First-principles data

rock-salt MgO with 1 Ga in place of Mg and 1 Li in place of Mg in a 16 f.u. cell, most stable configuration found, fully relaxed, I4/mmm symmetry, pseudocubic a ≤ b ≤ c by LDA (remark: not checked against measurements) -> unit-cell edge length a 4.153 Å, unit cell parameter b 4.153 Å, unit cell parameter c 4.157 Å, V/Z 17.92 Å^3
isolated Y adatom on Pd(100) by transition-state theory on r²SCAN+rVV10 with PBEsol's prefactor (remark: this method missed its lab check on barriers; the slab's magnetism may be an artefact) -> single-path hopping rate in the most favorable direction at 25 °C 3.5 s⁻¹, single-path hopping rate in the most favorable direction at 100 °C 820 s⁻¹, single-path hopping rate in the most favorable direction at 250 °C 410000 s⁻¹, single-path hopping rate in the most favorable direction at 400 °C 1.3e+07 s⁻¹
bare monoclinic HfO2(-111), Cl atom (bonded to Hf of the surface) of the adsorbed product of the step SiCl3* → SiCl2* + Cl* (earlier: Si2Cl6 dissociates at its bond to SiCl3; SiCl3 = trichlorosilyl), coverage 0.76 per nm² by r²SCAN ΔSCF on r²SCAN+rVV10 geometries (remark: its lab check passed, but had no case like this; the product may have lower forms) -> Cl 2p3/2 core ionization energy (relative to the vacuum level of the surface with no adsorbate, calibrated using one experimental peak) 203.08 eV
H diffusion into the Si/Ti-terminated Ti5Si3(0001) surface, 2.1 H/nm², most stable site at depth ≤ 2.15 Å → most stable site at 2.15–4.3 Å depth by rev-vdW-DF2 (remark: not checked against measurements) -> overall energy barrier without zero-point correction 0.37 eV, barrier zero-point correction ΔZPE 0.05 eV, pre-exponential factor k0 of the rate coefficient at 300 °C 6.9e+12 s⁻¹
α-cristobalite SiO2(101) with 4.9 single silanols per nm², reaction O-WCl4* + BEt3 → O-WEtCl3* + BEt2Cl (ligand swap with a co-reactant; following O-H* + WCl5 → O-WCl4* + HCl; the grafted W is bonded to one O and one OH of the surface), 1.63 nm² cell by rev-vdW-DF2//r²SCAN+rVV10 (remark: not checked against measurements; the reference surface relaxed to a lower form) -> activation barrier relative to the adsorbed state 0.97 eV, transition state energy with respect to the isolated reactants 0.43 eV, reverse barrier height with respect to the products in their adsorbed state 0.50 eV, overall barrier height, largest energy difference between any state and a later, higher one, counting desorption 0.97 eV
the reaction CH3OH* → CH3O* + H* on Rh(111) precovered with 3.0 PF3 per nm², 1.01 nm² cell by rev-vdW-DF2 -> O-H separation at the saddle point for the dissociating bond 1.52 Å, abs(ν_imag) at the TS, rigid slab 871 cm-1, q_Bader(ads) at the TS -0.24 e, zero-point vibrational energy correction to the forward reaction barrier -0.25 eV
clean cobalt (0001) surface, reaction AlHMe2 → AlMe2* + H* (dissociative adsorption), A = 0.84 nm² per surface cell by r²SCAN+rVV10 (remark: not checked against measurements) -> energy change on going from the separated reactants to the product -2.44 eV, reaction energy relative to the separated reactants, product at the best site found -2.51 eV
amorphous gallium zinc oxide with an atomic Ga:Zn ratio of 2:1, O atom (bonded to 2 Ga and 1 Zn; 2.85 Å from the defect) at an O vacancy holding one H (charge -1; as H on metal; the missing O was bonded to 3 Ga; nearest metals Ga at 1.7 Å, Ga at 1.8 Å, Ga at 2.2 Å, Zn at 2.9 Å and Ga at 3.1 Å) by HSE06 on r²SCAN geometries (remark: such values missed their lab check; a learned potential made the glass; metals trap two of the electrons; the sign means little, as η is near 1) -> ¹⁷O quadrupole coupling constant (C_Q) 4.37 MHz